wolframite InTaO4 (P2/c), (001) surface, 10.3 Å film by DFT (r2SCAN) → mean distance to the nearest neighbour 1.942 Å, distance between the film's outermost nuclei 9.504 Å, shortest distance between two atoms 1.823 Å
fluorite-type CoSi2 (Fm-3m), (111) surface, 9.2 Å film by DFT (r2SCAN) → mean distance to the nearest neighbour 2.285 Å, distance between the film's outermost nuclei 7.496 Å, shortest distance between two atoms 2.266 Å
Hf4ZrC2N3 (Imm2), (010) surface, 9.2 Å film by DFT (PBE) → mean distance to the nearest neighbour 2.205 Å, distance between the film's outermost nuclei 6.988 Å, shortest distance between two atoms 2.108 Å
CaHfIrZn (F-43m), (110) surface, 9.4 Å film by DFT (PBEsol) → mean distance to the nearest neighbour 2.699 Å, distance between the film's outermost nuclei 8.777 Å, shortest distance between two atoms 2.611 Å
tetragonal PdAuCu2Sn2(100) surface (I4mm), 4.0 Å film by DFT (PBE) → mean distance to the nearest neighbour 2.615 Å, distance between the film's outermost nuclei 2.079 Å, shortest distance between two atoms 2.560 Å
orthorhombic TaVO4(100) surface (Cmmm), 13.1 Å film by DFT (PBEsol) → mean distance to the nearest neighbour 1.912 Å, distance between the film's outermost nuclei 12.41 Å, shortest distance between two atoms 1.783 Å
ScVNO (R3m), (11-20) surface, 4.5 Å film by DFT (PBEsol) (remark: doubtful) → mean distance to the nearest neighbour 1.975 Å, distance between the film's outermost nuclei 3.111 Å, shortest distance between two atoms 1.828 Å
Janus PtSSe (P3m1), two-dimensional crystal, 2 layers by PBE+D3(BJ) → mean distance to the nearest neighbour 2.445 Å, height between the outermost atoms 7.414 Å, mean spacing of the layers 4.867 Å
orthorhombic SnGeO4(100) surface (Cmmm), 9.8 Å film by DFT (PBE) → mean distance to the nearest neighbour 1.929 Å, distance between the film's outermost nuclei 9.240 Å, shortest distance between two atoms 1.833 Å
cubic KF (potassium fluoride) (Fm-3m), (110) face, 3.8 Å film by DFT (PBEsol) → mean distance to the nearest neighbour 2.458 Å, distance between the film's outermost nuclei 1.685 Å, shortest distance between two atoms 2.458 Å
ZrSe3 (P21/m), sheet, 2 layers by PBE+D3(BJ) (remark: doubtful: differences from other cells or methods may come from unequal k-meshes, smearings or other settings) → mean distance to the nearest neighbour 2.568 Å
TaNbC2 (R-3m), (11-20) surface, 9.4 Å film by DFT (r2SCAN) → mean distance to the nearest neighbour 2.155 Å, distance between the film's outermost nuclei 7.893 Å, shortest distance between two atoms 2.075 Å